With r²SCAN+U, we obtain for MnTa2O6 [P-31m] an average partial charge on manganese by Bader partitioning of 1.64 e, an average partial charge on tantalum by Bader partitioning of 2.99 e and an average partial charge on oxygen by Bader partitioning of -1.27 e.